tetragonal Cr2 Ir5 Ru1 [I4/mmm, tetragonal] by PBEsol+DMFT → maximum long-time d-shell magnetic moment in the paramagnetic phase 0.999 μB, max. d-shell μ$_{inst}$ 2.270 μB, quasiparticle mass renormalisation 1.689
hexagonal B2 Nb4 Sn1 Te1 [P$\bar{6}$m2, hexagonal], under uniaxial strain of -2.4% in the [11$\bar{2}$0] direction by MACE-MPA-0 (machine-learned potential) → lowest ω$_{opt}$(Γ) (< 0 if imaginary) 73.51 cm-1
orthorhombic S1 Sn1 Te1 [I2$_{1}$2$_{1}$2$_{1}$, orthorhombic], under uniaxial strain of -3% in the [100] direction by DFT (r2SCAN) → atomic volume 34.8 Å^3/atom
cubic Ir1 Mo1 Ti1 V1 [F$\bar{4}$3m, cubic] by PET-OMat-S (machine-learned potential) (remark: without LO-TO splitting) → highest Γ-point phonon frequency 270 cm-1
SrAsH [P21/m], +0.8% biaxial strain in the (010) plane by hybrid DFT (HSE06) → a-axis lattice constant 4.410 angstrom, unit-cell parameter b 4.761 angstrom, c 6.525 angstrom, calculated density 3.999 g/cm³, avg. NN distance r$_{NN}$ 1.944 angstrom, minimum first-shell distance around Sr 2.742 angstrom
monoclinic Ga1 In2 Si3 Sr6 [C2, monoclinic] by hybrid DFT (HSE06) → mean density of states in a window of roughly ±0.4 eV centred on E$_{F}$ 0.306 states/eV per atom, excess enthalpy over a mechanical mixture of Amm2 Sr$_{2}$InSi and Amm2 Sr$_{2}$GaSi 2.817 meV/atom
trigonal As1 Cl1 Se1 [P3m1, trigonal] by HSE06+D3 → calculated E$_{gap}$ 1.77 eV
hexagonal Hf2 N2 Se1 [P6$_{3}$/mmc, hexagonal], +0.75% (0001) biaxial strain by hybrid DFT (HSE06) (remark: without LO-TO splitting) → highest Γ-point phonon frequency 665 cm-1